{"compound": "Ag2CrO2", "system": "(10-10) film, about 10 Å thick", "method": "DFT (r2SCAN)", "magnetic moment [μB/atom]": 0.55}